Compound & Space group & Case & Method & Remark & Static dielectric constant κ & measured \\
\hline
Sn2ZrS6 & P-3m1 & - & PBE+D3(BJ) & - & 22 & - \\
TiHfO$_4$ & I$\bar{4}$m2, #119 & under 15 GPa & PBE & - & 204 & TiHfO4 (phase not stated) at ambient pressure: static permittivity = 34.6 (ceramic, furnace-cooled (low) form) \\
HfSiC$_2$ & P6$_3$mc, #186 & +1.6% (0001) biaxial strain, out-of-plane dimension fixed & PBEsol & doubtful & 19 & - \\
HfCdBr$_6$ & R3, #146 & - & PBE+D3(BJ) & - & 9 & - \\
InAlP2 & P3m1 & +2% biaxial strain in the (11-20) plane & PBEsol & doubtful & 12 & - \\
TiO$_2$-II & - & - & PBEsol & - & 66 & TiO2 (rutile, P42/mnm): static permittivity = 173 (single crystal, along the principal crystal axis) \\
LiNaCl$_2$ & P4/mmm, #123 & - & PBEsol & - & 57 & - \\
t-HfO$_2$ & - & -1% biaxial strain parallel to (110) & PBE & - & 98 & HfO2 (phase not stated): static permittivity = 25 (gate dielectric) \\
Zn2SeS & P3m1 & +1% uniaxial strain along [11-20] & PBEsol & - & 10 & - \\
CuLaOSe & P4/nmm, #129 & +3% (001) biaxial strain, out-of-plane dimension fixed & PBEsol & - & 27 & - \\
CrO3 & Ama2 & - & PBE+D3(BJ) & - & 7 & - \\
SbNbO4 & P21/c & - & r2SCAN & - & 30 & - \\
antifluorite Li$_2$S & Fm$\bar{3}$m, #225 & +1% biaxial strain parallel to (001) & AM05 & - & 8 & - \\
ZnTe & - & -1% biaxial strain parallel to (001) & PBE & doubtful & 12 & unstrained ZnTe (zincblende, F-43m): static permittivity = 10.4 \\
vacancy-ordered double perovskite SnCs$_2$Cl$_6$ & - & under uniaxial strain of +1.6% in the [001] direction & PBEsol & - & 6 & - \\
SnSiO$_4$ & Cmmm, #65 & - & LDA & - & 13 & - \\